{"formula": "β-trisilicon tetranitride(0001) surface", "case": "7.3 Å thick film", "experimental value": "bulk Si3N4 (c (cubic), Fd-3m): band gap = 4.8 eV", "xc": "RPBE+D3(BJ)", "computed minimum direct band gap [eV]": 2.048}
{"formula": "Pd4ZnAl", "sg": "Pmn21", "xc": "GGA-PBE", "computed band gap [eV]": 0.00}